Calculated properties

Crystal	Symmetry	System	Theory	Remark	Static k value
Ca$_4$BiTe$_2$Br	I4/mmm, tetragonal	-	r²SCAN+D3(BJ)	-	12.7
gamma-TaNO	-	(100) in-plane biaxial strain of +2.4%, no out-of-plane cell relaxation	DFT-PBEsol	-	51.8
Cs$_3$Rb$_2$AuSb$_2$	R-3m, rhombohedral	-	r²SCAN+D3(BJ)-ATM	-	11.8
KAuC$_2$	P4$_2$/mmc, tetragonal	biaxial ε$_∥$ = -2.4%, (001) plane	DFT-PBEsol	-	9.3
Sr2AsBr	R-3m	+3.6% biaxial strain in the (0001) plane, other dimensions held	DFT-r2SCAN	-	14.5
SrMg$_7$O$_8$	P3m1, trigonal	-	r²SCAN+D3(BJ)	-	6.1
Mg₄TaPN₆	Cm	-	DFT-r2SCAN	-	9.1
ScVO$_4$	P2/c, monoclinic	ε_[010] = -2.4%, uniaxial	DFT-r2SCAN	doubtful: two programs disagree under PBEsol	29.3